* monoclinic ZrSiN$_2$O in #9: PBE conduction-band effective mass 2.19 m_0
* orthorhombic TiNbSi$_4$ in #22: PW91 DOS near E$_F$ (about ±0.2 eV) 0.257 states/eV per atom
* NiAs-type SnCu (10$\bar{1}$0) surface in #194, 7.1-Å-thick slab: PBEsol (remark: doubtful) DOS near E$_F$ (about ±0.2 eV) 0.507 states/eV per atom
* ScAl3O6 in P-3m1, (10-10) surface, 10.9 Å film: PBE computed energy band gap 3.14 eV
* monoclinic GaAl$_2$PAs$_2$ in #8: vdW-DF-cx computed widest band gap in the vicinity of the Fermi level 1.377 eV, computed gap between the highest occupied and lowest unoccupied levels 1.377 eV
* orthorhombic AlGaZnO$_4$ in #74: PBEsol computed energy band gap 3.16 eV
* hexagonal TiMoN$_2$ in #187: PBEsol formation energy -1.16 eV per atom
* monoclinic YInSc$_3$N$_5$ in #8: PET-MAD-S 1.6 (machine-learned potential) bulk modulus K 176 GPa
* SrTe, (001) film, about 13 Å thick: PBE E$_{vac}$ − E$_{VBM}$ 4.57 eV
* orthorhombic Hf$_2$CSi in #26: PBEsol volume 13.9 A^3/atom
* Mg3STe2 in P3m1, (11-20) surface, 6.5 Å film: HSE06@PBE E$_{vac}$ − E$_{VBM}$ 6.15 eV
* TaS2, sheet: PBE workfunction 5.90 eV
* cubic BaPbSn$_2$O$_6$ in #225: MACE-MPA-0 (machine-learned potential) (remark: doubtful: the cell and its end members may not have kept one structure) E$_{mix}$ (ref. BaSnO$_3$ and PbSnO$_3$, both Pm$\bar{3}$m) -7.395 meV per atom
* orthorhombic Ca$_2$AgSi in #38: PBE DOS near E$_F$ (about ±0.2 eV) 0.610 states/eV per atom, average v$_F$ 3.742 10⁵ m/s
* monoclinic Pb$_2$Si$_3$Ge$_5$ in #5: PBEsol avg. distance from Pb to its 4 NNs 2.703 angstrom
* tetragonal ZnCr$_2$O$_4$ in #141, F-for-O substitution (FO), 1 out of 16: PBE (remark: doubtful: the moment doesn't fit the electron count, so bands are partly filled on this k-mesh) cell spin magnetic moment 0.888 μB, largest atomic spin magnetic moment 3.048 μB